Computed values

Within ωB97M-V//r2SCAN+rVV10, the reaction O-Ta(NMe2)4* + OH → O-Ta(NMe2)3(OH)* + NMe2 (ligand's substitution by a radical; following O-H* + Ta(NMe2)5 → O-Ta(NMe2)4* + HNMe2; the grafted Ta is bonded to one O of the surface) on α-cristobalite SiO2(101) with 4.9 single silanols per nm² (1.63 nm² cell) (remark: not checked against measurements; a lower path may exist; an electron probably moves on adsorption; the saddle may be that of another motion; the surface has already gained unpaired spins) is found to have a transition-state energy relative to the adsorbed state of 0.87 eV and an E$_{a}$,overall incl. desorption (largest energy increase from any state to a later one) of 1.04 eV.